First-principles data

Calculations on randomly placed interstitial H atoms in CuAl2 (space group I4/mcm) (11.9 per 100 lattice sites) with GGA-PBEsol yield a d_min(H–H) of 2.16 Å, a d_min(H–Cu) of 3.09 Å, a d_min(H–Al) of 1.66 Å, a d_min(Cu–Cu) of 2.44 Å, a d_min(Cu–Al) of 2.46 Å and a d_min(Al–Al) of 2.67 Å.

Calculations on randomly placed interstitial H atoms in IrAl (space group Pm-3m) (6.1 per 100 lattice sites) with GGA-PBEsol (remark: a cell changed shape, which a film might not allow; not fully relaxed) yield a d_min(H–H) of 1.79 Å, a d_min(H–Al) of 1.90 Å, a d_min(H–Ir) of 1.62 Å, a d_min(Al–Al) of 2.74 Å, a d_min(Al–Ir) of 2.44 Å and a d_min(Ir–Ir) of 2.81 Å.

Calculations on a random distribution of interstitial hydrogen in Co (space group P6₃/mmc) (6.2 per 100 lattice sites, begun with parallel moments) with GGA-PBEsol yield a d_min(H–H) of 2.47 Å, a d_min(H–Co) of 1.75 Å and a d_min(Co–Co) of 2.38 Å.

With GGA-PBEsol, we obtain for a random distribution of interstitial hydrogen in CoSi (space group P2₁3) (6.2 per 100 lattice sites) a d_min(H–H) of 2.85 Å, a d_min(H–Co) of 1.64 Å, a d_min(H–Si) of 2.05 Å, a d_min(Co–Co) of 2.68 Å, a d_min(Co–Si) of 2.27 Å and a d_min(Si–Si) of 2.58 Å.

With GGA-PBEsol, we obtain for a random distribution of interstitial hydrogen in Al (space group Fm3̄m) (5.8 per 100 lattice sites) a d_min(H–H) of 2.74 Å, a d_min(H–Al) of 1.83 Å and a d_min(Al–Al) of 2.71 Å.

Calculations on H randomly substituted for N in TiN (space group Fm3̄m) (5.8 per 100 lattice sites, or 12% of the N sites) with GGA-PBEsol yield a d_min(H–H) of 2.90 Å, a d_min(H–N) of 2.90 Å, a d_min(H–Ti) of 2.01 Å, a d_min(N–N) of 2.94 Å, a d_min(N–Ti) of 2.01 Å and a d_min(Ti–Ti) of 2.83 Å.

Calculations on a random distribution of interstitial hydrogen in NiAl (space group Pm3̄m) (2.8 per 100 lattice sites) with GGA-PBEsol yield a d_min(H–H) of 3.55 Å, a d_min(H–Al) of 2.04 Å, a d_min(H–Ni) of 1.57 Å, a d_min(Al–Al) of 2.80 Å, a d_min(Al–Ni) of 2.41 Å and a d_min(Ni–Ni) of 2.59 Å.

With GGA-PBEsol, we obtain for a random distribution of interstitial hydrogen in Ti (space group P6₃/mmc) (12.0 per 100 lattice sites) a d_min(H–H) of 2.30 Å, a d_min(H–Ti) of 1.97 Å and a d_min(Ti–Ti) of 2.71 Å.